{"compound": "O vacancy with 2 N in place of 2 O beside it near the interface of amorphous Al2O3 on β-Ga2O3(-201)", "system": "interface 1, 1.1 Å deep in β-Ga2O3", "method": "HSE06", "remark": "one site in one model; a metastable level; involves a charge at which two N have bonded as N2 or its anion; the defect moves or rebonds away from this site; includes a wider rearrangement of the stack; a broken-symmetry spin state; this method missed its lab check", "(+3/+2) defect level above EV of β-Ga2O3 [eV]": 1.71}
{"compound": "near-interfacial V_O center in the SiO2 (amorphous)/β-Ga2O3(-201) stack", "system": "3.0 Å into β-Ga2O3 from interface 2, site bonded to 4 Ga", "method": "r2SCAN", "remark": "one site in one model; one charge is only metastable; the same calculation in HSE06 missed its lab check", "(0/-1) defect level above EV of β-Ga2O3 [eV]": 3.39}